* gaseous GeHMe, name: hydrido(methyl)germanium: ωB97M-V//ωB97X-D3(BJ) spin multiplicity of the ground state 1